Computed values

| compound | space group | system | functional | remark | result |
|---|---|---|---|---|---|
| Si2N2O | Cmc21 | N on O's site next to O on N's site, charge -1, spin 1/2, about C1 symmetry, nucleus: O with 2 Si at 1.62 to 1.67 Å, part of the defect, 2.87 Å from the atom with the most spin | PBEsol on HSE06 geometries | this charge is never the stable one | isotropic ¹⁷O HFCC 0.06 MHz; A_dip(¹⁷O) (A∥ = A_iso + 2A_dip) -0.15 MHz; ¹⁷O NQCC -4.75 MHz; spin density integrated over the atom's Voronoi cell 0.000 electrons |
| a-GaZnO (Ga:Zn = 1:5) | - | Zn atom (bonded to 4 O; 3.08 Å from the defect) at interstitial H (charge -1; as a hydroxyl; nearest metals Zn at 2.4 Å, Zn at 2.5 Å, Zn at 2.5 Å, Zn at 2.8 Å and Zn at 3.1 Å) | DFT-r2SCAN | such values missed their lab check; a learned potential made the glass; it may ionize in a larger cell; metals trap two of the electrons, and in HSE06 such forms are almost never as stable as charge +1 | ⁶⁷Zn quadrupolar coupling constant C_Q 10.5 MHz; electric field gradient asymmetry parameter 0.16 |
| fluorinated α-Al₂O₃(0001) with 10.2×10¹⁴ F/cm² | - | reaction Al(SCH3)* + F* + CH3SH(g) → Al(SCH3)2* + HF(g) at a top Al atom (originally bonded to 3 F and 3 O), in a rebuilt form of the surface, 1.37 nm² cell | RPBE//r²SCAN+rVV10 | not checked against measurements; the surface has many rebuilt forms, and lower ones may exist | reaction energy of the ligand's uptake 0.84 eV |
| gaseous MnCp(CO)2(N2) | - | name: dicarbonyl(cyclopentadienyl)(dinitrogen)manganese | ωB97M-V//ωB97X-D3(BJ) | not checked against measurements; the double hybrid and the other functionals disagree | adiabatic IP 6.91 eV; adiabatic electron affinity EA_ad (anion fragments into a weakly bound complex) 0.48 eV |